First-principles data

polar orthorhombic (Pca21) ZrO2 with Ba on 3.12% of the cation sites and compensating vacancies on 1.56% of the O sites, (001) film at 0% biaxial strain, one quasi-random Zr31BaO63 cell, uniform polarization reversal with oxygen crossing the cation planes, through Pbcm by r2SCAN+rVV10 (remark: not checked against measurements) → switching barrier 128.0 meV per formula unit, energy of the reversed state relative to the start, with the dopants left in place -0.1 meV per formula unit, spontaneous polarization (half the charge switched along c) 63.3 μC/cm²
wurtzite GaN doped with 33.3% Dy on the cation sites, 0 GPa, one Ga<sub>32</sub>Dy<sub>16</sub>N<sub>48</sub> quasirandom supercell, spatially uniform +P to −P switching through P6_3/mmc by DFT (PBEsol) (remark: not checked against measurements) → switching barrier 238.6 meV per formula unit, energy of the reversed state relative to the start, with the dopants left in place 0.9 meV per formula unit, spontaneous polarization (half the charge switched along c) 107.7 μC/cm²
polar orthorhombic (Pca21) ZrO2 with N on 3.12% of the anion sites and compensating vacancies on 1.56% of the O sites, stress-free, Zr32O61N2 cell, lowest unconstrained path found for polarization reversal in 32 formula units by DFT (r2SCAN) (remark: not checked against measurements; its saddle is one of uniform reversal) → switching barrier 30.8 meV per formula unit
HfO<sub>2</sub> (Pca2₁) doped with Si at 6.25% of the cation sublattice, (001)-oriented film at -3% epitaxial strain, biaxial, one Hf<sub>30</sub>Si<sub>2</sub>O<sub>64</sub> special quasirandom structure, uniform switching in which polar layers become spacers and vice versa by r2SCAN+rVV10 (remark: not checked against measurements) → switching barrier 90.0 meV per formula unit, energy of the reversed state relative to the start, with the dopants left in place 0.0 meV per formula unit, spontaneous polarization (half the charge switched along c) 56.4 μC/cm²